- β-Ga2O3, substitutional W impurity at the Ga site (W_Ga), on the octahedral Ga site, q = +2, 1 unpaired e⁻, free-carrier scattering neglected, N_d = 1×10²⁰ cm⁻³: HSE06 (partly with r2SCAN force constants) + T-matrix and Boltzmann transport (remark: the same calculation in r2SCAN missed its lab check on dopants that give free carriers; the defect's scattering is probably a little low; leaves out scattering by the defect's spin or reorientation; the longest shear waves are probably too slow) mean phonon-defect scattering rate from the force-constant change alone (1 THz) 0.26 ns⁻¹